Computed values

CoAu4Mg3 in I4/mmm | BEEF-vdW | average DOS within approximately ±0.2 eV of the Fermi level: 0.608 states/eV per atom | spin polarization around the Fermi energy: -51.56 % | maximum spin magnetic moment on a single atom: 1.703 μB
AlIn<sub>3</sub>N<sub>3</sub>Sb in Pm, at the lattice parameters of Ga<sub>3</sub>AlN<sub>3</sub>Sb | PBEsol | average DOS within approximately ±0.2 eV of the Fermi level: 0.236 states/eV per atom
BiIn<sub>2</sub>Cu in R3m, -1.2% biaxial strain parallel to (0001) | r2SCAN | average DOS within approximately ±0.2 eV of the Fermi level: 0.417 states/eV per atom | average electron speed at the Fermi level: 9.243 10⁵ m/s | mean in-plane stress σ<sub>∥</sub> (positive = tensile): -0.794 GPa
PtIrBaSe<sub>6</sub> in P312 | r2SCAN | average DOS within approximately ±0.2 eV of the Fermi level: 0.798 states/eV per atom
SnNbPb<sub>2</sub>O<sub>6</sub> in P4/mmm | AM05 (remark: doubtful) | average DOS within approximately ±0.2 eV of the Fermi level: 0.337 states/eV per atom
B19 TiPd in Pmma | LDA (VWN) | average DOS within approximately ±0.2 eV of the Fermi level: 1.209 states/eV per atom | average electron speed at the Fermi level: 2.892 10⁵ m/s
PbRu<sub>2</sub>La<sub>2</sub>Si in P4mm | HSE12s+SOC | average DOS within approximately ±0.2 eV of the Fermi level: 0.696 states/eV per atom
CoRu<sub>5</sub>Ta<sub>2</sub> in P4/mmm, -1.5% biaxial strain parallel to (100) | r2SCAN | average DOS within approximately ±0.2 eV of the Fermi level: 1.071 states/eV per atom | elastic strain energy: 7.775 meV atom⁻¹ | mean in-plane stress σ<sub>∥</sub> (positive = tensile): -5.630 GPa
Y2Cu2Al in Cmmm | BLYP | average DOS within approximately ±0.2 eV of the Fermi level: 0.744 states/eV per atom
GaNiFeTi in F-43m | r2SCAN (remark: not the ground state) | average DOS within approximately ±0.2 eV of the Fermi level: 0.428 states/eV per atom | average electron speed at the Fermi level: 3.561 10⁵ m/s | spin polarization around the Fermi energy: 48.75 % | Hill shear modulus: 85.98 GPa | Young's modulus E in the Hill approximation: 220.0 GPa | c<sub>11</sub>: 242.8 GPa
BiHfSc in P4/nmm | revTPSS | average DOS within approximately ±0.2 eV of the Fermi level: 0.830 states/eV per atom
Ga<sub>3</sub>NbTi<sub>4</sub> in I4/mmm | SG4 | average DOS within approximately ±0.2 eV of the Fermi level: 0.478 states/eV per atom